## IrSi4P4 (space group P1)
r2SCAN results
number of electrons in occupied 5d states per Ir atom: 8.0
centroid of the occupied Ir 5d PDOS (EF = 0): -4.77 eV
number of electrons in occupied 3p states per Si atom: 2.5
number of electrons in occupied 3p states per P atom: 3.6
centroid of the occupied P 3p PDOS (EF = 0): -5.84 eV

## Pt2Zn2Zr (space group I4/mmm)
r2SCAN results
N(EF): 0.41 per eV per atom

## PtSe6Ti2 (space group C2/m)
r2SCAN+rVV10 results
position of the reflectivity dip: 540 nm
reflectivity at the dip wavelength: 36 %

## HgPS2Se (space group P-1)
r2SCAN+rVV10 results
electron effective mass me* at 22° from a: 0.30 m_0
me* at 19° from the (010) plane normal: 0.47 m_0
electron m* at 16° relative to the c axis: 1.2 m_0

## CrNb2W (space group P4/mmm)
r2SCAN results
N(EF): 0.86 per eV per atom

## SnSr (space group Cmcm)
r2SCAN results
shortest Sn–Sn distance: 2.94 Å
closest Sr–Sn contact distance: 3.46 Å

## Sc6As2Se3S (space group C2/m)
r2SCAN results
average Bader charge of Sc: 1.63 e
average Bader charge of As: -1.85 e
average Bader charge of Se: -1.46 e
average Bader charge of S: -1.71 e

## Np2Rb2S5 (space group Cmce)
r2SCAN+rVV10 results
number of electrons in occupied 4p states per Rb atom: 6.0
centroid of the occupied Rb 4p PDOS (EF = 0): -11.18 eV
number of electrons in occupied 6d states per Np atom: 2.3
number of electrons in occupied 5f states per Np atom: 3.9
centroid of the occupied Np 5f PDOS (EF = 0): -1.46 eV
number of electrons in occupied 3p states per S atom: 4.6

## Na3O3SV (space group R3c)
r2SCAN results
electron effective mass for density of states calculations: 9.5 m_0
Nc at 300 K: 7.4e+20 cm⁻³
energy separation to the next conduction band: 0.00 eV
hole effective mass: 5.8 m_0
hole density-of-states effective mass: 12 m_0
effective density of states in the valence band at 300 K: 1e+21 cm⁻³

## FO4ThV (space group C2/m)
r2SCAN results
number of electrons in occupied 6d states per Th atom: 1.2
mean energy of the filled thorium 6d states measured from the valence band edge: -3.20 eV
number of electrons in occupied 5f states per Th atom: 0.6
mean energy of the filled thorium 5f states measured from the valence band edge: -2.14 eV
number of electrons in occupied 3d states per V atom: 2.9
mean energy of the filled vanadium 3d states measured from the valence band edge: -2.98 eV

## Hg3Se2Br2 (space group C2/m)
r2SCAN+rVV10 results
hull distance: 0.0 meV atom⁻¹
cohesive energy: 1.95 eV atom⁻¹
crystal density: 7.55 g/cc
formation energy per atom including spin-orbit coupling: -0.441 eV atom⁻¹
experimental value: density = 7.577 g/cm³ (monoclinic, X-ray density)

## MgSc2Ti (space group P4/mmm)
r2SCAN results
formation energy per atom: -0.01 eV atom⁻¹

## K7LiSi8 (space group Pa-3)
r2SCAN results
formation energy per atom: -0.17 eV atom⁻¹

## Ti3AsN2 (space group P63/mmc)
r2SCAN results
electric field gradient (EFG) Vzz at arsenic nuclei: -9.38 ×10²¹ V/m²
EFG asymmetry parameter η at the As site: 0.00
size of the As NMR quadrupolar coupling CQ: 70.6 MHz
As NQR frequency ν_NQR (highest line): 35.3 MHz
electric field gradient (EFG) Vzz at nitrogen nuclei: 0.00 ×10²¹ V/m²

## CuGa4Mn2 (space group I4/mmm)
r2SCAN results
number of electrons in occupied 4p states per Ga atom: 2.3
centroid of the occupied Ga 4p PDOS (EF = 0): -3.85 eV

## NiAu2(NH3)2(CN)4 (space group C2/c)
r2SCAN+rVV10 results
dE_g/dP: -446 meV/GPa
calculated volumetric deformation potential of the energy gap: 7.21 eV
calculated volume deformation potential of the minimum direct band gap: 7.21 eV
logarithmic derivative of the magnetic moment with respect to volume: 0.00
inverse volume compressibility: 16.2 GPa

## In3Mg2Rh (space group P63/mmc)
r2SCAN results
avg. Bader vol. (Mg): 8.3 Å^3
avg. Bader vol. (Rh): 27.3 Å^3
avg. Bader vol. (In): 27.4 Å^3

## Sr2PtScO6 (space group C2/m)
HSE06 results
calculated band gap in one spin channel: 3.68 eV

## CuAuO2 (space group R-3m)
r2SCAN results
C11: 212 GPa
C12: 114 GPa
C13: 128 GPa
C33: 488 GPa
C44: 32.3 GPa
C14: 1.6 GPa

## AsFePt5 (space group P4/mmm)
r2SCAN results
electronic density of states N(EF) with SO coupling: 0.24 per eV per atom

## NiSnZn (space group F-43m)
r2SCAN results
N(EF): 0.41 per eV per atom

## Cl2H6N2 (space group Pa-3)
r2SCAN+rVV10 results
hull distance: 116 meV atom⁻¹
cohesive energy: 3.16 eV atom⁻¹
crystal density: 1.46 g/cc
experimental value: density = 1.4 g/cm³ (solid)

## Cl8K4LiRb3 (space group C2/m)
HSE06 results
bandgap calculated with spin–orbit coupling (SOC): 6.24 eV

## AgS4Te2 (space group C2/m)
r2SCAN+rVV10 results
bulk modulus K: 36 GPa